DFT results

crystal & case & functional & remark & result \\
\hline
self-trapped holes (a peroxide at charge +2) in amorphous InGaZnO4 (cooled at 270 K/ps) & on atoms within a few Å of an O site at the top of the valence band, originally bonded to Zn at 1.84 Å, Ga at 1.89 Å, Zn at 1.92 Å & HISS & a learned potential made the glass; not checked against measurements, and a related check on crystals missed; a single hole may be bound too weakly; one site in one model & effective electron correlation energy (U) -0.05 eV \\
N occupying the oxygen site in a-Ga2O3 & at an O site with original Ga–O bond lengths of 1.86, 1.90 and 1.92 Å & DD-PBE0 & a learned potential made the glass; not checked against measurements, and a related check on crystals missed; a single hole may be bound too weakly; one site in one model & effective electron correlation energy (U) -0.16 eV \\
oxygen interstitial (O_i) in a-In-Ga-Zn-O with In:Ga:Zn = 4:1:1 & site relaxing to an O–O peroxide dimer in the 0 charge state, with neighbors Zn at 2.01 Å and In at 2.21 and 2.65 Å on one end, In at 2.20 and 2.26 Å on the other & r2SCAN & a learned potential made the glass; not checked against measurements, and a related check on crystals missed; a single hole may be bound too weakly; one site in one model; includes a lasting rearrangement of the glass & effective electron correlation energy (U) -0.55 eV \\
N vacancy near the interface of a SiO2 layer on top of Si3N4 & 6.2 Å from interface 2 in a-Si3N4, coordinated by 3 Si & TASK & one site in one model; a nearby site is lower; a lower state of another sort isn't counted; includes a wider rearrangement of the stack; not converged with the cell's size; the same calculation in HSE06 missed its lab check & effective correlation energy U (negative for negative-U behavior), charge state +2 0.17 eV \\
amorphous indium gallium oxide (In:Ga = 1:2 in atomic ratio) with interstitial oxygen & at a site where it rests at charge 0 as a peroxide ion, with O bonded to Ga at 1.95 Å, In at 2.31 Å, In at 2.54 Å, and O bonded to In at 2.19 Å, In at 2.22 Å, In at 2.49 Å & r2SCAN & a learned potential made the glass; not checked against measurements, and a related check on crystals missed; a single hole may be bound too weakly; one site in one model & effective electron correlation energy (U) 0.64 eV \\
O vacancy near the interface of HfO2/SiO2 on the Si(001) substrate & first SiO2/a-HfO2 interface (no. 2), 1.6 Å inside the HfO2, site coordination 3 Hf & r2SCAN & one site in one model; the defect moves or rebonds away from this site; the same calculation in HSE06 missed its lab check & effective correlation energy U (negative for negative-U behavior), charge state 0 0.60 eV \\
Si vacancy near the interface of pseudomorphic Si0.75Ge0.25 on Si(001) & Si0.75Ge0.25 side of interface 1, depth 4.8 Å, 4 Si first neighbours & HSE06 & one site in one model; a nearby site is lower; a lower state of another sort isn't counted; includes a wider rearrangement of the stack; this method missed its lab check & effective correlation energy U (negative for negative-U behavior), charge state -1 0.13 eV \\
vacant Si site near the interface between a SiO2 overlayer and Si0.75Ge0.25(001) constrained to the in-plane lattice of Si & distance into Si0.75Ge0.25 from interface 2: 8.9 Å, first coordination shell of 1 Ge and 3 Si & HISS & one site in one model; a nearby site is lower; a lower state of another sort isn't counted; not converged with the cell's size; the same calculation in HSE06 missed its lab check & effective correlation energy U (negative for negative-U behavior), charge state 0 0.51 eV; effective correlation energy U (negative for negative-U behavior), charge state -1 0.23 eV \\